- Si (space group Fd-3m, no. 227), substitutional Sn on the Si site at the 90° Shockley partial dislocation, Burgers vector 1/6⟨112⟩, line along ⟨110⟩, glide plane (111), core structure: glide set, with the double-period reconstruction, one defect per 15.4 Å of line: dielectric-dependent r2SCAN hybrid on r2SCAN geometries (remark: the same calculation in r2SCAN missed its lab check) defect–dislocation interaction energy at defect charge q = 0, with attraction counted as positive 0.51 eV
- GaAs (space group F-43m, no. 216), Mn_Ga at the As core of the 90° Shockley partial dislocation, Burgers vector 1/6⟨112⟩, line along ⟨110⟩, glide plane (111), core structure: glide set, with the double-period reconstruction, one defect per 16.0 Å of line: HSE06 on r2SCAN geometries (remark: the same calculation in r2SCAN missed its lab check in Si; includes the potential of a charged line, which depends on the cell) Eb to the dislocation (Eb > 0 attractive), EF − E_VBM = 0.25 eV 0.78 eV, Eb to the dislocation (Eb > 0 attractive), EF − E_VBM = 1.11 eV 0.78 eV